Calculated properties

formula & symmetry & method & result \\
\hline
AgAuBr$_6$Rb & P1, triclinic & r²SCAN+rVV10 & Rb 4p orbital occupancy per atom 6.0; VBM-referenced center of mass of the occupied Rb 4p partial DOS -9.74 eV; Ag 4d orbital occupancy per atom 9.6; VBM-referenced center of mass of the occupied Ag 4d partial DOS -3.49 eV; Au 5d orbital occupancy per atom 9.2; VBM-referenced center of mass of the occupied Au 5d partial DOS -4.23 eV \\
C$_{16}$H$_{12}$Ag$_2$N$_8$ & P$\bar{1}$, triclinic & r²SCAN+rVV10 & Ag 4d orbital occupancy per atom 9.8; VBM-referenced center of mass of the occupied Ag 4d partial DOS -1.79 eV; C 2p orbital occupancy per atom 2.7; VBM-referenced center of mass of the occupied C 2p partial DOS -5.57 eV; N 2p orbital occupancy per atom 3.6; VBM-referenced center of mass of the occupied N 2p partial DOS -4.26 eV \\
Ba2B2O5 & P21/c & r²SCAN & Ba 5p orbital occupancy per atom 5.9; VBM-referenced center of mass of the occupied Ba 5p partial DOS -10.44 eV; B 2p orbital occupancy per atom 1.1; VBM-referenced center of mass of the occupied B 2p partial DOS -4.09 eV; O 2p orbital occupancy per atom 5.1; VBM-referenced center of mass of the occupied O 2p partial DOS -2.30 eV \\
C$_{13}$H$_{12}$N$_2$O$_3$ & P$\bar{1}$, triclinic & r²SCAN+rVV10 & C 2p orbital occupancy per atom 2.6; VBM-referenced center of mass of the occupied C 2p partial DOS -5.15 eV; H 1s orbital occupancy per atom 0.7; VBM-referenced center of mass of the occupied H 1s partial DOS -5.98 eV; O 2p orbital occupancy per atom 4.3; VBM-referenced center of mass of the occupied O 2p partial DOS -4.54 eV \\
C$_7$H$_3$NO$_4$Pb & P2$_1$/c, monoclinic & r²SCAN+rVV10 & Pb 6s orbital occupancy per atom 1.9; VBM-referenced center of mass of the occupied Pb 6s partial DOS -4.99 eV; Pb 6p orbital occupancy per atom 0.9; VBM-referenced center of mass of the occupied Pb 6p partial DOS -3.52 eV; C 2p orbital occupancy per atom 2.5; VBM-referenced center of mass of the occupied C 2p partial DOS -5.40 eV \\
AlAsO4 & I-4 & r²SCAN & Al 3p orbital occupancy per atom 0.7; VBM-referenced center of mass of the occupied Al 3p partial DOS -3.05 eV; As 4s orbital occupancy per atom 0.5; VBM-referenced center of mass of the occupied As 4s partial DOS -8.21 eV; As 4p orbital occupancy per atom 1.2; VBM-referenced center of mass of the occupied As 4p partial DOS -4.33 eV \\
Pu7AsBr12 & R-3 & r²SCAN+U & Pu 6d orbital occupancy per atom 1.4; Pu 5f orbital occupancy per atom 5.8; occupied Pu 5f band centre relative to E$_F$ -0.97 eV; As 4s orbital occupancy per atom 1.3; occupied As 4s band centre relative to E$_F$ -10.88 eV; As 4p orbital occupancy per atom 3.7 \\
RuRh4Pt4 & I4/mmm & r²SCAN & Ru 4d orbital occupancy per atom 7.1; occupied Ru 4d band centre relative to E$_F$ -3.35 eV; Rh 4d orbital occupancy per atom 8.2; occupied Rh 4d band centre relative to E$_F$ -3.05 eV; Pt 5d orbital occupancy per atom 8.8; occupied Pt 5d band centre relative to E$_F$ -3.86 eV \\
Ti$_2$Zn$_{17}$ & R$\bar{3}$m, rhombohedral & r²SCAN & Ti 3d orbital occupancy per atom 3.3; occupied Ti 3d band centre relative to E$_F$ -1.25 eV; Zn 3d orbital occupancy per atom 10; occupied Zn 3d band centre relative to E$_F$ -8.00 eV \\
Cd$_3$Cs$_2$K$_2$O$_5$ & P$\bar{1}$, triclinic & r²SCAN & O 2p orbital occupancy per atom 5.3; VBM-referenced center of mass of the occupied O 2p partial DOS -1.14 eV \\
BaPdSb & I4$_1$md, tetragonal & r²SCAN+rVV10 & Sb 5p orbital occupancy per atom 4.2; occupied Sb 5p band centre relative to E$_F$ -2.18 eV \\
graphite (C) & P6$_3$/mmc, hexagonal & r²SCAN+rVV10 & C 2p orbital occupancy per atom 2.9; occupied C 2p band centre relative to E$_F$ -7.12 eV \\
ClGdI$_2$ & C2/m, monoclinic & r²SCAN+rVV10 & Gd 5d orbital occupancy per atom 1.7; Gd 4f orbital occupancy per atom 7.1; VBM-referenced center of mass of the occupied Gd 4f partial DOS -4.53 eV; I 5p orbital occupancy per atom 5.3; VBM-referenced center of mass of the occupied I 5p partial DOS -1.29 eV; Cl 3p orbital occupancy per atom 5.4 \\
IrO$_6$SrTe & P312, trigonal & r²SCAN & O 2p orbital occupancy per atom 5.0; VBM-referenced center of mass of the occupied O 2p partial DOS -4.15 eV \\
CuGaMn & P$\bar{6}$2m, hexagonal & r²SCAN & Ga 4p orbital occupancy per atom 2.8; occupied Ga 4p band centre relative to E$_F$ -3.75 eV \\
zincospiroffite (O$_8$Te$_3$Zn$_2$) & - & r²SCAN & O 2p orbital occupancy per atom 5.1; VBM-referenced center of mass of the occupied O 2p partial DOS -2.75 eV \\